Crystal; System; Theory; Remark; Hf 4f7/2 BE (vs. E_vac of the adsorbate-free surface, one-point calibration to experiment) [eV]
amorphous HfO2 with 6.7 OH per nm²; "surface Hf atom (bonded to 6 O, and to N of the adsorbate; 3.0 Å below the adsorbate-free surface's top heavy atom) beside intact adsorbed Al(NMe2)3, coverage 0.84 per nm²"; PBEsol ΔSCF on r2SCAN+rVV10 geometries; "its lab check passed, but had no case like this; one small patch, and a learned potential made the glass; its calibration, in a metal, may not carry over; at best metastable, as a reacted form is lower; less sure for a transition metal in a compound"; 20.51